DFT results

Crystal, Symmetry, Case, Functional, Remark, Minimum stable charge [e]
cuprite (Cu₂O), -, Cl–Na complex (Cl_O–Na_Cu), HSE06, Cl_O–Na_Cu(-1) has rearranged away from the named sites; shallow levels aren't counted, -1
wurtzite AlN, P63mc, vacancy of N next to interstitial H, HSE06, shallow levels aren't counted, -2
4H-SiC, P63mc, Si vacancy, HSE06, v_Si(-4) may not be converged; v_Si can rearrange into a lower defect; shallow levels aren't counted, -4
monoclinic ZrO2, P21/c, Si on Zr's site, HSE06, some electrons of Si_Zr(-2) may be the host's own; shallow levels aren't counted, -2
ferroelectric orthorhombic HfO₂, -, substitutional La impurity at the Hf site, HSE06, shallow levels aren't counted, -1
cubic SeZn, -, Al–Cl complex (Al_Zn–Cl_Se), HSE06, the host may rearrange around Al_Zn–Cl_Se(0); shallow levels aren't counted, 0
α-quartz GeO₂, -, Al–F complex (Al_Ge–F_O), HSE06, Al_Ge–F_O(-2) is lower with its parts further apart; shallow levels aren't counted, -2
monoclinic Ga₂O₃, -, Ca–Mg complex (Ca_Ga–Mg_Ga), HSE06, shallow levels aren't counted, -2
α-Al2O3, R-3c, Ca on Al's site next to Mg on Al's site, HSE06, shallow levels aren't counted, -2
α-quartz O₂Si, "P3₂21, no. 154", S–Na complex (S_O–Naᵢ), HSE06, shallow levels aren't counted, -1
HfO₄Zr, "Pc, no. 7", "La–Sc complex (La_Zr–Sc_Hf), ordered alloy", HSE06, shallow levels aren't counted, -2
wurtzite GaN, -, Fe–F complex (Fe_Ga–Fᵢ), HSE06, Fe_Ga–F_i can rearrange into a lower defect; shallow levels aren't counted, -1